- Ta5Ni2Ge3 (P1): DFT (r2SCAN) density 13.33 g/cm³, energy above competing phases 90 meV/atom, cohesive energy 6.40 eV/atom, states at Fermi level 0.46 per eV per atom
- RbFeO2 (rubidium ferrite) (No. 40): DFT (r2SCAN) energy of formation -1.77 eV/atom
- BrCdCl (No. 186): hybrid DFT (HSE06) theoretical least direct gap 4.20 eV
- AlMn2NaO6 (No. 63): hybrid DFT (HSE06) theoretical least direct gap 4.32 eV
- ILiSeSr (No. 186): DFT (PBE) volume 32.5 Å³/atom
- NiAs-type IrSb: DFT (r2SCAN) energy of formation -0.23 eV/atom
- Gd2P4Y3 (No. 12): DFT (PBE) net moment 0.00 μB/atom
- Os3Ta2V3 (No. 6): DFT (r2SCAN) density 15.19 g/cm³, energy above competing phases 36 meV/atom, cohesive energy 7.12 eV/atom, states at Fermi level 0.54 per eV per atom